Relaxed structures from a DFT study of interstitial Ca at the Frank partial of interstitial type in Si (Fd-3m)

They can include metastable forms and reference structures, such as a clean host or a free molecule. Learned potentials proposed many of the starting structures, and made any amorphous part.

The defect in the dipole's cell (CaSi624, charge -1, net moment 1 μB), relaxed in r2SCAN:
625
Lattice="20.0514 -20.3168 -0.0005 20.2121 20.3168 -0.0013 0 0 15.3992" pbc="T T T"
Si 25.352 -12.399 0.02
Si 18.63 -9.762 0.017
Si 14.11 -9.133 0.002
Si 20.879 -9.026 0.038
Si 14.135 -6.746 0.042
Si 25.545 6.817 0.025
Si 18.809 9.02 0.037
Si 21.058 9.771 0.015
Si 14.345 12.392 0.017
Si 25.367 -10.057 0.058
Si 27.654 -9.533 0.102
Si 27.653 -7.153 0.118
Si 20.9 -6.68 0.079
Si 29.924 -6.592 0.125
Si 23.175 -6.012 0.099
Si 16.367 -5.886 0.067
Si 23.203 -3.648 0.139
Si 16.383 -3.509 0.119
Si 11.807 -2.798 0.12
Si 18.657 -2.737 0.129
Si 21.027 2.745 0.127
Si 23.296 3.531 0.113
Si 16.452 3.607 0.14
Si 23.326 5.913 0.062
Si 16.499 5.981 0.099
Si 9.776 6.559 0.132
Si 18.778 6.67 0.077
Si 12.042 7.138 0.119
Si 12.042 9.517 0.102
Si 14.327 10.05 0.057
Si 29.944 -4.205 0.161
Si 25.479 -2.968 0.164
Si 18.709 -0.366 0.194
Si 20.98 0.373 0.194
Si 14.167 2.898 0.168
Si 9.756 4.164 0.177
Si 25.407 -0.583 0.276
Si 14.179 0.48 0.282
Si 11.921 -0.288 0.425
Si 27.658 0.025 0.412
Si 8.305 -1.335 1.472
Si 31.623 1.338 1.47
Si 33.776 -1.151 1.65
Si 6.018 -1.135 1.596
Si 33.861 1.113 1.619
Si 19.751 -19.146 1.749
Si 35.884 -1.972 1.734
Si 5.957 1.126 1.654
Si 3.847 1.956 1.738
Si 37.817 1.984 1.731
Si 22.094 18.35 1.73
Si 19.946 19.159 1.748
Si 17.549 -15.99 1.835
Si 6.404 -4.766 1.839
Si 8.52 -3.63 1.841
Si 31.231 3.703 1.82
Si 33.333 4.824 1.835
Si 22.143 16.008 1.833
Si 24.113 -16.061 1.868
Si 19.746 -15.203 1.853
Si 26.438 -13.254 1.944
Si 13.065 -13.166 1.865
Si 19.74 -12.872 1.897
Si 15.254 -12.212 1.887
Si 21.977 -12.151 1.919
Si 15.259 -9.853 1.925
Si 10.805 -9.543 1.89
Si 17.49 -9.012 1.946
Si 10.871 -7.175 1.887
Si 33.343 -4.748 1.895
Si 35.641 -4.267 1.869
Si 6.359 4.738 1.898
Si 28.826 7.25 1.877
Si 22.208 9.033 1.944
Si 28.897 9.614 1.888
Si 24.435 9.896 1.922
Si 17.717 12.152 1.918
Si 24.45 12.252 1.884
Si 19.952 12.882 1.895
Si 13.26 13.244 1.943
Si 26.637 13.224 1.864
Si 19.949 15.213 1.852
Si 28.74 -10.448 2.031
Si 21.997 -9.818 1.961
Si 24.275 -9.2 1.986
Si 31.008 -7.512 2.041
Si 24.293 -6.842 2.022
Si 17.51 -6.65 1.989
Si 12.98 -6.005 1.971
Si 19.772 -5.887 2.008
Si 12.977 -3.577 2.035
Ca 29.044 1.852 2.03
Si 24.448 2.737 2.04
Si 19.879 3.53 2.048
Si 26.645 3.721 2.013
Si 19.919 5.894 2.005
Si 26.699 6.112 1.96
Si 13.11 6.206 2.048
Si 22.18 6.67 1.984
Si 15.391 6.826 2.021
Si 8.692 7.492 2.042
Si 15.417 9.188 1.985
Si 17.693 9.816 1.96
Si 10.958 10.43 2.031
Si 26.576 -6.235 2.05
Si 26.595 -3.837 2.087
Si 19.804 -3.523 2.051
Si 28.897 -3.283 2.144
Si 22.089 -2.803 2.069
Si 15.232 -2.724 2.051
Si 22.112 -0.422 2.13
Si 17.571 0.426 2.126
Si 17.595 2.801 2.068
Si 10.792 3.157 2.136
Si 13.071 3.801 2.083
Si 15.308 -0.332 2.179
Si 24.376 0.332 2.183
Si 10.882 0.722 2.425
Si 28.804 -0.928 2.524
Si 8.831 -0.066 3.334
Si 30.917 0.005 3.315
Si 5.043 -1.927 3.543
Si 32.593 -1.627 3.58
Si 2.888 -1.158 3.645
Si 7.156 1.597 3.573
Si 34.699 1.957 3.593
Si 20.762 -18.342 3.68
Si 36.853 -1.147 3.666
Si 2.848 1.155 3.662
Si 36.843 1.169 3.661
Si 18.939 18.352 3.681
Si 20.824 -16 3.774
Si 23.042 -15.264 3.797
Si 16.459 -15.216 3.768
Si 23.07 -12.952 3.841
Si 16.414 -12.894 3.81
Si 18.631 -12.096 3.827
Si 11.955 -10.196 3.816
Si 7.596 -7.697 3.797
Si 9.72 -6.526 3.802
Si 5.198 -4.216 3.755
Si 9.745 -4.142 3.789
Si 32.252 -3.906 3.819
Si 7.443 3.881 3.819
Si 29.943 4.249 3.807
Si 34.5 4.245 3.765
Si 29.991 6.617 3.788
Si 32.113 7.765 3.796
Si 27.75 10.259 3.816
Si 21.066 12.112 3.824
Si 23.28 12.923 3.806
Si 16.625 12.95 3.842
Si 23.24 15.244 3.764
Si 16.657 15.263 3.8
Si 18.872 16.009 3.774
Si 25.352 -12.399 3.871
Si 25.368 -10.058 3.91
Si 18.635 -9.756 3.868
Si 14.107 -9.136 3.854
Si 20.885 -9.017 3.889
Si 14.134 -6.747 3.893
Si 20.91 -6.668 3.93
Si 16.366 -5.886 3.918
Si 23.328 5.91 3.912
Si 16.499 5.981 3.949
Si 18.778 6.67 3.927
Si 25.548 6.814 3.893
Si 18.808 9.021 3.888
Si 25.59 9.198 3.855
Si 21.058 9.77 3.866
Si 14.327 10.05 3.909
Si 14.345 12.393 3.872
Si 27.655 -9.534 3.955
Si 27.655 -7.155 3.973
Si 29.929 -6.599 3.993
Si 23.189 -5.99 3.951
Si 29.942 -4.215 4.05
Si 23.226 -3.617 3.991
Si 16.383 -3.509 3.969
Si 25.51 -2.92 4.022
Si 11.807 -2.798 3.97
Si 18.656 -2.737 3.98
Si 18.706 -0.366 4.044
Si 20.976 0.372 4.044
Si 21.028 2.745 3.977
Si 14.167 2.898 4.018
Si 23.3 3.527 3.961
Si 16.452 3.607 3.99
Si 9.756 4.164 4.027
Si 9.776 6.559 3.982
Si 12.042 7.138 3.97
Si 12.043 9.517 3.954
Si 25.495 -0.509 4.133
Si 14.179 0.48 4.131
Si 27.764 3.018 4.075
Si 11.921 -0.288 4.275
Si 27.752 0.218 4.323
Si 8.305 -1.335 5.322
Si 31.378 1.337 5.31
Si 6.018 -1.134 5.446
Si 33.749 -1.119 5.524
Si 5.956 1.127 5.503
Si 33.667 1.142 5.455
Si 19.761 -19.146 5.607
Si 35.857 -1.952 5.593
Si 3.846 1.956 5.588
Si 37.831 1.985 5.596
Si 22.095 18.351 5.581
Si 19.948 19.159 5.602
Si 24.113 -16.062 5.719
Si 17.551 -15.989 5.688
Si 19.747 -15.2 5.704
Si 13.056 -13.193 5.717
Si 19.743 -12.869 5.748
Si 15.242 -12.22 5.738
Si 10.802 -9.55 5.74
Si 10.871 -7.18 5.736
Si 6.403 -4.765 5.689
Si 35.632 -4.252 5.719
Si 8.52 -3.629 5.691
Si 31.162 3.643 5.686
Si 6.359 4.738 5.748
Si 33.278 4.793 5.689
Si 28.826 7.227 5.734
Si 28.899 9.598 5.738
Si 24.448 12.255 5.737
Si 19.952 12.882 5.745
Si 26.635 13.226 5.715
Si 19.949 15.214 5.703
Si 22.142 16.011 5.683
Si 26.439 -13.255 5.795
Si 21.98 -12.146 5.769
Si 15.256 -9.86 5.775
Si 22.002 -9.812 5.811
Si 24.28 -9.191 5.836
Si 17.488 -9.014 5.797
Si 17.511 -6.651 5.838
Si 12.979 -6.007 5.821
Si 33.337 -4.743 5.753
Si 26.699 6.087 5.829
Si 22.18 6.668 5.835
Si 22.207 9.032 5.794
Si 15.417 9.188 5.836
Si 17.693 9.816 5.81
Si 24.433 9.899 5.777
Si 17.717 12.151 5.77
Si 13.258 13.248 5.798
Si 28.741 -10.449 5.883
Si 31.009 -7.518 5.902
Si 24.303 -6.829 5.872
Si 26.585 -6.216 5.899
Si 19.773 -5.885 5.858
Si 26.618 -3.81 5.936
Si 12.976 -3.578 5.885
Si 19.806 -3.522 5.9
Si 22.091 -2.798 5.919
Si 15.231 -2.724 5.901
Si 24.421 2.733 5.907
Si 17.595 2.801 5.917
Si 19.88 3.53 5.899
Si 13.07 3.8 5.933
Si 19.919 5.893 5.856
Si 13.11 6.205 5.897
Si 15.39 6.826 5.871
Si 8.692 7.491 5.893
Si 10.959 10.426 5.887
Si 28.899 -3.178 5.997
Si 22.115 -0.421 5.975
Si 15.308 -0.333 6.029
Si 24.379 0.335 6.029
Si 17.57 0.425 5.976
Si 10.792 3.157 5.986
Si 26.627 3.675 5.989
Si 28.813 -0.751 6.305
Si 10.882 0.722 6.274
Si 8.832 -0.065 7.183
Si 30.86 0.075 7.187
Si 5.043 -1.926 7.394
Si 32.532 -1.592 7.433
Si 7.158 1.597 7.422
Si 34.642 1.945 7.402
Si 20.767 -18.341 7.535
Si 2.888 -1.158 7.497
Si 36.848 -1.142 7.517
Si 2.852 1.155 7.516
Si 36.799 1.173 7.496
Si 18.935 18.355 7.53
Si 20.824 -15.999 7.625
Si 23.042 -15.263 7.646
Si 16.447 -15.222 7.615
Si 7.596 -7.701 7.644
Si 5.198 -4.215 7.604
Si 9.745 -4.144 7.638
Si 29.939 4.171 7.636
Si 34.487 4.237 7.603
Si 29.976 6.56 7.645
Si 32.097 7.738 7.644
Si 23.238 15.249 7.614
Si 16.653 15.269 7.647
Si 18.868 16.011 7.623
Si 16.411 -12.898 7.658
Si 23.072 -12.95 7.691
Si 25.353 -12.396 7.72
Si 18.628 -12.097 7.675
Si 11.947 -10.216 7.664
Si 18.636 -9.755 7.718
Si 14.101 -9.146 7.702
Si 20.887 -9.013 7.739
Si 14.131 -6.755 7.742
Si 9.72 -6.528 7.65
Si 32.247 -3.88 7.67
Si 7.444 3.881 7.669
Si 18.807 9.02 7.738
Si 25.59 9.197 7.706
Si 21.056 9.771 7.715
Si 27.751 10.255 7.663
Si 21.065 12.113 7.674
Si 14.345 12.394 7.723
Si 23.276 12.93 7.654
Si 16.624 12.955 7.691
Si 25.37 -10.054 7.759
Si 27.656 -9.528 7.803
Si 27.655 -7.148 7.821
Si 20.915 -6.662 7.779
Si 29.922 -6.574 7.836
Si 23.195 -5.979 7.8
Si 16.363 -5.89 7.767
Si 23.237 -3.604 7.84
Si 16.381 -3.512 7.818
Si 11.806 -2.799 7.819
Si 18.656 -2.738 7.829
Si 21.021 2.744 7.832
Si 27.883 2.817 7.831
Si 23.289 3.527 7.827
Si 16.45 3.607 7.839
Si 23.327 5.909 7.765
Si 16.497 5.981 7.799
Si 9.777 6.558 7.832
Si 18.776 6.67 7.777
Si 25.55 6.809 7.75
Si 12.043 7.134 7.82
Si 12.044 9.512 7.805
Si 14.327 10.051 7.759
Si 29.936 -4.178 7.885
Si 25.523 -2.898 7.869
Si 18.707 -0.367 7.893
Si 20.979 0.372 7.893
Si 14.165 2.897 7.867
Si 9.757 4.163 7.877
Si 25.507 -0.478 7.983
Si 14.178 0.48 7.981
Si 11.92 -0.289 8.124
Si 27.764 0.293 8.136
Si 8.308 -1.335 9.171
Si 31.379 1.353 9.181
Si 6.021 -1.134 9.296
Si 33.667 1.149 9.306
Si 19.741 -19.145 9.449
Si 35.843 -1.947 9.439
Si 33.732 -1.114 9.363
Si 5.962 1.127 9.353
Si 3.854 1.957 9.437
Si 37.804 1.984 9.432
Si 22.092 18.352 9.431
Si 17.546 -15.99 9.534
Si 6.404 -4.765 9.537
Si 8.52 -3.629 9.539
Si 31.163 3.652 9.539
Si 33.28 4.792 9.536
Si 22.14 16.012 9.533
Si 19.944 19.161 9.45
Si 24.115 -16.06 9.568
Si 19.743 -15.201 9.552
Si 26.44 -13.255 9.644
Si 13.055 -13.195 9.564
Si 19.742 -12.87 9.596
Si 15.241 -12.221 9.585
Si 21.979 -12.146 9.618
Si 15.256 -9.861 9.623
Si 10.802 -9.556 9.588
Si 17.487 -9.014 9.645
Si 10.869 -7.183 9.584
Si 33.335 -4.736 9.597
Si 35.63 -4.248 9.568
Si 6.36 4.738 9.597
Si 28.825 7.219 9.58
Si 22.205 9.034 9.642
Si 28.898 9.593 9.585
Si 24.426 9.911 9.616
Si 17.716 12.153 9.618
Si 24.445 12.263 9.581
Si 19.951 12.883 9.595
Si 26.635 13.226 9.562
Si 13.256 13.254 9.645
Si 19.946 15.215 9.552
Si 28.741 -10.447 9.731
Si 22.003 -9.811 9.66
Si 24.28 -9.188 9.685
Si 31.007 -7.512 9.739
Si 24.304 -6.825 9.721
Si 17.511 -6.652 9.687
Si 26.586 -6.21 9.747
Si 12.978 -6.01 9.669
Si 19.774 -5.885 9.707
Si 12.975 -3.58 9.734
Si 19.807 -3.521 9.749
Si 15.229 -2.726 9.75
Si 24.456 2.736 9.749
Si 19.871 3.529 9.749
Si 26.707 3.608 9.733
Si 19.916 5.893 9.704
Si 26.714 6.047 9.664
Si 13.111 6.203 9.748
Si 22.176 6.669 9.684
Si 15.39 6.826 9.721
Si 8.693 7.492 9.741
Si 15.417 9.189 9.686
Si 17.692 9.818 9.66
Si 10.959 10.43 9.73
Si 26.621 -3.803 9.784
Si 28.899 -3.157 9.841
Si 22.094 -2.796 9.768
Si 22.116 -0.42 9.825
Si 17.568 0.424 9.824
Si 17.589 2.8 9.767
Si 10.792 3.156 9.836
Si 13.071 3.799 9.783
Si 15.306 -0.334 9.878
Si 24.379 0.341 9.88
Si 28.802 -0.712 10.145
Si 10.883 0.722 10.125
Si 8.833 -0.066 11.034
Si 30.854 0.08 11.048
Si 5.045 -1.927 11.242
Si 32.527 -1.588 11.281
Si 2.891 -1.158 11.344
Si 36.799 1.173 11.347
Si 7.159 1.597 11.274
Si 34.642 1.946 11.253
Si 20.766 -18.341 11.372
Si 36.842 -1.142 11.363
Si 2.851 1.155 11.358
Si 18.93 18.355 11.378
Si 20.824 -15.999 11.471
Si 23.042 -15.263 11.495
Si 16.448 -15.221 11.464
Si 23.071 -12.951 11.539
Si 16.412 -12.897 11.505
Si 18.629 -12.097 11.524
Si 11.947 -10.215 11.514
Si 7.596 -7.699 11.492
Si 9.72 -6.528 11.498
Si 5.198 -4.215 11.453
Si 9.744 -4.143 11.487
Si 32.249 -3.878 11.518
Si 7.444 3.881 11.519
Si 29.939 4.179 11.485
Si 34.488 4.239 11.451
Si 29.976 6.567 11.495
Si 32.1 7.739 11.491
Si 25.586 9.206 11.535
Si 27.751 10.256 11.508
Si 21.065 12.113 11.523
Si 23.277 12.928 11.504
Si 16.623 12.956 11.54
Si 23.239 15.248 11.463
Si 16.651 15.271 11.495
Si 18.868 16.012 11.473
Si 25.353 -12.398 11.569
Si 25.369 -10.056 11.607
Si 18.636 -9.756 11.566
Si 14.101 -9.146 11.551
Si 20.887 -9.013 11.587
Si 14.13 -6.755 11.591
Si 20.914 -6.663 11.628
Si 23.195 -5.98 11.649
Si 16.363 -5.891 11.615
Si 23.326 5.91 11.61
Si 16.498 5.981 11.649
Si 18.776 6.669 11.627
Si 25.543 6.825 11.561
Si 18.807 9.02 11.587
Si 21.056 9.771 11.564
Si 14.327 10.053 11.608
Si 14.343 12.397 11.57
Si 27.655 -9.53 11.651
Si 27.654 -7.151 11.667
Si 29.922 -6.581 11.674
Si 29.94 -4.191 11.716
Si 23.236 -3.605 11.69
Si 16.38 -3.512 11.667
Si 25.523 -2.9 11.718
Si 11.807 -2.799 11.669
Si 18.654 -2.739 11.677
Si 18.704 -0.368 11.741
Si 20.974 0.371 11.739
Si 21.022 2.744 11.674
Si 27.878 2.827 11.661
Si 14.165 2.897 11.718
Si 23.292 3.526 11.659
Si 16.449 3.606 11.69
Si 9.757 4.164 11.726
Si 9.777 6.559 11.681
Si 12.043 7.136 11.668
Si 12.043 9.515 11.651
Si 25.507 -0.479 11.832
Si 14.179 0.479 11.831
Si 11.92 -0.289 11.975
Si 27.759 0.299 11.998
Si 8.306 -1.336 13.021
Si 31.37 1.359 13.042
Si 6.019 -1.135 13.146
Si 33.73 -1.115 13.21
Si 5.956 1.126 13.203
Si 33.659 1.146 13.152
Si 19.759 -19.146 13.292
Si 35.842 -1.946 13.288
Si 3.846 1.956 13.286
Si 37.829 1.985 13.268
Si 22.097 18.35 13.278
Si 19.951 19.159 13.294
Si 24.113 -16.061 13.417
Si 17.551 -15.99 13.38
Si 19.747 -15.201 13.401
Si 13.06 -13.187 13.413
Si 19.742 -12.87 13.444
Si 15.245 -12.218 13.433
Si 10.803 -9.549 13.437
Si 10.869 -7.179 13.434
Si 6.404 -4.766 13.387
Si 33.335 -4.736 13.446
Si 35.63 -4.249 13.417
Si 8.52 -3.63 13.39
Si 31.163 3.666 13.39
Si 6.359 4.738 13.447
Si 33.281 4.799 13.382
Si 28.828 7.233 13.428
Si 28.897 9.602 13.435
Si 24.448 12.256 13.431
Si 19.952 12.882 13.444
Si 26.636 13.225 13.411
Si 19.948 15.214 13.4
Si 22.143 16.009 13.383
Si 26.439 -13.255 13.493
Si 21.979 -12.148 13.467
Si 15.257 -9.858 13.472
Si 22 -9.813 13.509
Si 24.279 -9.193 13.533
Si 17.488 -9.014 13.494
Si 17.509 -6.652 13.536
Si 12.979 -6.008 13.519
Si 26.631 3.712 13.473
Si 26.689 6.111 13.484
Si 22.179 6.67 13.532
Si 22.207 9.033 13.491
Si 15.417 9.188 13.534
Si 17.693 9.816 13.509
Si 24.433 9.9 13.464
Si 17.718 12.151 13.465
Si 13.256 13.253 13.494
Si 28.74 -10.448 13.58
Si 31.006 -7.513 13.584
Si 24.301 -6.832 13.569
Si 26.585 -6.219 13.594
Si 19.771 -5.888 13.556
Si 26.621 -3.814 13.629
Si 12.975 -3.579 13.584
Si 19.803 -3.524 13.597
Si 22.087 -2.803 13.616
Si 15.231 -2.725 13.6
Si 24.433 2.736 13.591
Si 17.594 2.8 13.617
Si 19.879 3.529 13.597
Si 13.07 3.801 13.633
Si 19.918 5.893 13.554
Si 13.11 6.205 13.597
Si 15.39 6.826 13.57
Si 8.692 7.492 13.591
Si 10.958 10.429 13.578
Si 28.915 -3.193 13.668
Si 22.106 -0.424 13.672
Si 15.308 -0.333 13.729
Si 24.366 0.33 13.721
Si 17.571 0.425 13.675
Si 10.791 3.157 13.686
Si 28.817 -0.779 13.984
Si 10.882 0.722 13.974
Si 8.831 -0.066 14.884
Si 30.856 0.075 14.905
Si 5.043 -1.928 15.093
Si 32.537 -1.59 15.135
Si 7.156 1.597 15.122
Si 34.686 1.954 15.069
Si 20.763 -18.342 15.227
Si 2.888 -1.159 15.195
Si 36.857 -1.144 15.204
Si 2.849 1.154 15.211
Si 36.834 1.173 15.182
Si 18.942 18.353 15.223
Si 20.823 -16 15.322
Si 23.041 -15.264 15.345
Si 16.458 -15.219 15.313
Si 7.596 -7.697 15.343
Si 9.721 -6.527 15.35
Si 5.199 -4.217 15.304
Si 9.745 -4.142 15.338
Si 34.5 4.24 15.288
Si 29.937 4.262 15.32
Si 32.119 7.775 15.339
Si 23.24 15.244 15.313
Si 16.656 15.264 15.34
Si 18.871 16.009 15.321
Si 23.07 -12.951 15.39
Si 16.412 -12.897 15.354
Si 18.628 -12.101 15.374
Si 11.958 -10.189 15.364
Si 32.253 -3.883 15.373
Si 27.797 3.079 15.372
Si 7.443 3.881 15.369
Si 30.005 6.627 15.35
Si 25.589 9.201 15.393
Si 27.75 10.26 15.36
Si 21.066 12.112 15.373
Si 23.28 12.923 15.354
Si 16.625 12.951 15.387
